Compound, Symmetry, Method, Result
Mg2Ir5GaB2, P4/mbm, r2SCAN meta-GGA, lowest plasmon energy 21.84 eV; hyperbolic bandwidth 0.00 eV
Mn3P (manganese phosphide), I-4, r2SCAN meta-GGA, lowest plasmon energy 19.81 eV; hyperbolic bandwidth 0.00 eV
hexagonal Laves phase YOs2, -, r2SCAN meta-GGA, lowest plasmon energy 14.68 eV
intermetallic HoRe2, P63/mmc, r2SCAN meta-GGA, lowest plasmon energy 17.06 eV